Computed values

formula & case & method & remark & +4/+1 ionization level above the VBM of bixbyite In$_{2}$O$_{3}$ [eV] & +1/0 ionization level above the VBM of bixbyite In$_{2}$O$_{3}$ [eV] \\
\hline
near-interface N_O after H addition in a stack of amorphous Al$_{2}$O$_{3}$ on (001)-oriented bixbyite In$_{2}$O$_{3}$ & 2.5 Å inside the bixbyite In$_{2}$O$_{3}$ layer, measured from interface 1 & hybrid DFT (HSE06) & one site in one model; the passivant doesn't stay bonded at the defect; its depth differs with its charge; this method missed its lab check & 1.14 & 1.30 \\